Relaxed structures from a DFT study of the reaction SiH2I2* → SiHI2* + H* on Ni/Si-terminated NiSi(111) precovered with 8.6 CO per nm²

They can include metastable forms and reference structures, such as a clean host or a free molecule. Learned potentials proposed many of the starting structures, and made any amorphous part.

A slab (C10Ni42O10Si48), relaxed in rev-vdW-DF2 with the first 51 atoms held:
110
Lattice="12.2077 0 0 -3.6401 9.4845 0 0 0 27.5" pbc="T T F"
Si 10.925 0.632 6
Si 5.643 3.794 6
Si 0.36 6.955 6
Ni 10.224 2.833 6.214
Ni 4.942 5.995 6.214
Ni -0.341 9.156 6.214
Si 5.426 0.475 6.349
Si 0.144 3.637 6.349
Si 7.069 6.798 6.349
Si 1.746 1.488 6.425
Si 8.671 4.65 6.425
Si 3.389 7.811 6.425
Ni 3.874 2.291 6.56
Ni -1.409 5.453 6.56
Ni 5.516 8.614 6.56
Si 8.455 1.331 6.774
Si 3.172 4.492 6.774
Si -2.11 7.654 6.774
Ni 6.365 2.25 7.511
Ni 1.083 5.412 7.511
Ni 8.008 8.573 7.511
Ni -0.119 1.743 7.78
Ni 6.806 4.905 7.78
Ni 1.523 8.066 7.78
Si 9.998 2.662 8.517
Si 4.716 5.824 8.517
Si -0.567 8.985 8.517
Ni 2.372 1.702 8.731
Ni 9.297 4.863 8.731
Ni 4.015 8.025 8.731
Si 6.102 0.357 8.942
Si 4.499 2.505 8.866
Si 0.82 3.518 8.942
Si -0.783 5.667 8.866
Si 7.745 6.68 8.942
Si 6.142 8.828 8.866
Ni 8.229 1.16 9.077
Ni 2.947 4.321 9.077
Ni -2.336 7.483 9.077
Si 0.603 0.2 9.291
Si 7.528 3.361 9.291
Si 2.246 6.522 9.291
Ni 10.721 1.119 10.028
Ni 5.438 4.28 10.028
Ni 0.156 7.441 10.028
Ni 4.236 0.612 10.296
Ni -1.046 3.773 10.296
Ni 5.879 6.934 10.296
Si 2.147 1.531 11.033
Si 9.072 4.692 11.033
Si 3.789 7.854 11.033
Ni 8.354 6.868 11.182
Ni 6.707 0.601 11.297
Ni 1.411 3.737 11.299
Si 8.861 1.418 11.356
Si 3.577 4.528 11.391
Si -0.119 5.56 11.433
Si -1.726 7.694 11.375
Si 5.242 2.422 11.452
Si 6.851 8.709 11.453
Ni 2.021 6.331 11.564
Ni -3.269 9.482 11.604
Ni 7.336 3.225 11.652
Si 1.329 8.539 11.778
Si -0.307 2.22 11.856
Si 6.532 5.416 11.881
Ni -0.826 9.451 12.525
Ni 4.981 8.986 12.632
Ni 3.378 2.591 12.65
Ni 9.766 3.111 12.673
Ni 4.366 6.264 12.681
Ni -2.041 5.795 12.772
Si 8.173 6.721 13.486
Si 6.382 0.336 13.652
Si 1.179 3.578 13.674
Ni 0.435 5.752 13.685
Ni 5.895 2.656 13.844
Si 0.978 0.36 13.869
Ni 7.379 8.903 13.902
Si 8.022 3.866 13.957
Si 2.495 6.68 14.012
Si -1.043 7.502 13.956
Ni 1.027 8.387 13.999
Si 9.44 1.306 14.152
Ni -0.523 2.087 14.208
Si 4.177 4.417 14.184
Si 3.898 1.087 14.281
Si -1.291 4.342 14.335
Ni 6.295 5.442 14.276
Si 5.392 7.567 14.267
C 7.991 0.082 14.504
C 2.781 3.141 14.493
C -1.956 8.588 15.312
O 3.041 2.107 15.41
O 4.583 8.523 15.447
C 9.354 4.462 15.549
C 6.088 2.448 15.598
C 3.273 5.562 15.634
C 7.362 8.697 15.675
C -0.143 2.161 15.964
C 9.224 1.786 16.063
C 6.307 5.544 16.076
O -2.013 8.608 16.502
O 9.102 4.871 16.633
O 6.165 2.306 16.74
O 3.104 5.614 16.795
O 7.386 8.565 16.818
O 0.199 2.226 17.057
O 9.052 1.665 17.19
O 6.222 5.603 17.217
